First-principles data

At the DFT-PBE level, RbGd3Cu2O6 (R-3m, No. 166) shows a magnetic moment of 0.00 μB/atom. At the r2SCAN+rVV10 level, molybdenum oxytrifluoride (P42/mnm, No. 136) (remark: the magnetic order is undecided) shows a magnetic moment of 0.20 μB/atom. At the DFT (r2SCAN) level, Ba2IrH5 (Pmn21) shows a magnetic moment of 0.00 μB/atom. According to rev-vdW-DF2, copper germanate (Cc, No. 9) has a magnetic moment of 0.00 μB/atom. According to r2SCAN+rVV10, Rb3CuSnO5 (P21/m, No. 11) has a magnetic moment of 0.00 μB/atom. At the DFT (r2SCAN) level, SrRhF6 (R-3m, No. 166) (remark: the magnetic order is undecided) shows a magnetic moment of 0.12 μB/atom. At the DFT (r2SCAN) level, Ce2Mg3Co2 (Cmmm) shows a magnetic moment of 0.00 μB/atom. At the r2SCAN+rVV10 level, Rb3W2I9 (R3m, No. 160) shows a magnetic moment of 0.00 μB/atom.